First-principles data

We ran r²SCAN+rVV10 on a Se vacancy with added 2 F near the interface of amorphous Al2O3 on monolayer WSe2 (1.6 Å into the monolayer WSe2 from interface 1) (remark: one site in one model; the passivant doesn't stay bonded at the defect; not checked against measurements) and found that its binding energy (positive if bound) relative to 2 free F atoms (Fermi level at the CBM of monolayer WSe2) is 10.14 eV.

When a near-interface O vacancy complexed with 2 F atoms at a-SiO2/β-Ga2O3(-201) (1.0 Å into the β-Ga2O3 from interface 1) is calculated with r2SCAN meta-GGA (remark: one site in one model; not checked against measurements), the total energy gain from adding 2 free F atoms, charge state +1 throughout is 8.91 eV, the total energy gain from adding 2 free F atoms, charge state 0 throughout is 11.32 eV, the binding energy (positive if bound) relative to 2 free F atoms (Fermi level at the VBM of β-Ga2O3) is 5.88 eV, the binding energy (positive if bound) relative to 2 free F atoms (Fermi level at mid-gap of β-Ga2O3) is 8.77 eV and the binding energy (positive if bound) relative to 2 free F atoms (Fermi level at the CBM of β-Ga2O3) is 11.32 eV.

We ran HISS on an O vacancy with added 2 F near the interface of SiO2 on Si0.75Ge0.25(001) strained to Si (5.6 Å into the amorphous SiO2 from interface 1) (remark: one site in one model; its depth differs with its charge; not checked against measurements) and found that its total energy gain from adding 2 free F atoms, charge state 0 throughout is 11.60 eV, its binding energy of 2 F atoms with respect to free atoms, positive for bound, Fermi level at the Si0.75Ge0.25 valence-band edge is 11.60 eV, its energy gained on binding 2 isolated fluorine atoms, Fermi level at mid-gap of Si0.75Ge0.25 is 11.60 eV and its E_bind (positive = bound) referenced to 2 F atoms in vacuum, EF = EC of Si0.75Ge0.25 is 11.60 eV.

We ran HISS on a missing oxygen atom with 2 added fluorine atoms near the In0.5Ga0.5As(110)/Al2O3 interface (0.3 Å into the amorphous Al2O3 from interface 1, the upper (110) face of In0.5Ga0.5As against Al2O3) (remark: one site in one model; includes a wider rearrangement of the stack; not checked against measurements) and found that its total energy gain from adding 2 free F atoms, charge state 0 throughout is 9.68 eV, its energy gained on binding 2 isolated fluorine atoms, Fermi level at mid-gap of In0.5Ga0.5As is 9.68 eV and its E_bind (positive = bound) referenced to 2 F atoms in vacuum, EF = EC of In0.5Ga0.5As is 9.68 eV.

We ran r2SCAN meta-GGA on an O vacancy with added 2 F near the interface of amorphous HfO2 on amorphous Al2O3 (0.1 Å into the amorphous Al2O3 from interface 1) (remark: one site in one model; the defect moves or rebonds away from this site; a lower structure may be missing; includes a wider rearrangement of the stack; its depth differs with its charge; not checked against measurements) and found that its total energy gain from adding 2 free F atoms, charge state +2 throughout is 6.50 eV, its binding energy of 2 F relative to free atoms (positive = bound), with the Fermi level at the valence band maximum of amorphous HfO2 is 6.50 eV and its EB (positive = exothermic binding) from 2 atomic F, midgap EF in a-HfO2 is 9.98 eV.

We ran r2SCAN meta-GGA on an As vacancy carrying 2 added F near the interface of an Al2O3 layer on Ga-terminated GaAs(001) (1.7 Å into the GaAs from interface 1, the upper cation-terminated (001) face of GaAs against Al2O3) (remark: one site in one model; the defect moves or rebonds away from this site; not checked against measurements) and found that its E_bind (positive = bound) referenced to 2 F atoms in vacuum, EF = EC of GaAs is 10.07 eV.